Simulation summary

Crystal & Space group & Case & Method & Remark & Lowest stable net charge [e] \\
\hline
YAG (Y$_{3}$Al$_{5}$O$_{12}$) & - & Cd$_{Y}$ defect & r2SCAN with HSE06 band edges & a further charge may be stable; this method missed its lab check & -1 \\
monoclinic HfO$_{2}$ & P2$_{1}$/c & B$_{i}$ defect & HSE06 & a lower state may be missing; a further charge may be stable; this method missed its lab check & -3 \\
MgZnSe$_{2}$ & P-4m2 & Rh$_{Mg}$ defect, ordered alloy & DD-RSH-CAM & - & -1 \\
zircon-type HfSiO$_{4}$ & - & Ta$_{Si}$ defect & r2SCAN with HSE06 band edges & a further charge may be stable; the carriers may be the host's own; a charge may not be stable; this method missed its lab check & -5 \\
Mg$_{3}$CdTe$_{4}$ & P-43m & Si$_{i}$ defect, ordered alloy & DD-RSH-CAM & a lower state may be missing; a further charge may be stable; this method missed its lab check & -2 \\
InAl$_{3}$As$_{4}$ & P-43m & Zr$_{Al}$ defect, ordered alloy & DD-RSH-CAM & a lower state may be missing; a charge may not be stable; a further charge may be stable; this method missed its lab check & -1 \\
Al7BN8 & Cm & K on B's site, an ordered alloy & HSE06 & a further charge may be stable & -2 \\
normal spinel MgAl$_{2}$O$_{4}$ & - & Au$_{i}$ defect & DD-RSH-CAM & a lower state may be missing; a further charge may be stable; this method missed its lab check & -1 \\
CdI2-type HfS$_{2}$ & - & Ru$_{i}$ defect & HSE06 & a lower state may be missing; a charge may not be stable; a further charge may be stable; this method missed its lab check & -1 \\
GaAlSb$_{2}$ & P-4m2 & B$_{i}$ defect, ordered alloy & r2SCAN+rVV10 with HSE06 band edges & a lower state may be missing; a further charge may be stable & -1 \\
Al$_{4}$Sb$_{3}$As & P-43m & Ge$_{Al}$ defect, ordered alloy & HSE06 & a lower state may be missing; a charge may not be stable; a further charge may be stable; this method missed its lab check & -1 \\
rhombohedral LaAlO$_{3}$ & R-3c & W$_{La}$ defect & r2SCAN with HSE06 band edges & a charge may not be stable & -2 \\